Computed values

formula	space group	method	valence spin splitting [meV]	valence spin splitting coefficient α [eV Å]	conduction spin splitting [meV]	conduction spin splitting coefficient α [eV Å]
monoclinic C<sub>2</sub>H<sub>4</sub>Li<sub>2</sub>N<sub>2</sub>O<sub>6</sub>S	P2<sub>1</sub>/c, no. 14	r2SCAN with spin–orbit coupling	0.00	0.00	0.00	0.00
monoclinic SrAg<sub>2</sub>TiF<sub>8</sub>	P2/m, no. 10	r2SCAN with spin–orbit coupling	0.00	0.00	0.00	0.00